Computed values

4H-CSi, C_i-P_Si complex, 4H polytype, charge 0, spin 1/2, on the hexagonal site of Si, about Cs symmetry, nucleus: C with 1 C at 1.40 Å, 1 P at 1.67 Å and 2 Si at 1.99 to 2.21 Å, part of the defect and with the most spin
functional: PBEsol on HSE06 geometries
A_iso(¹³C): 25.7 MHz
axial component b of the carbon-13 hyperfine tensor (A∥ = a + 2b): 38.4 MHz
∫(ρ↑ − ρ↓) dV over the atom's Voronoi cell: 0.417 electrons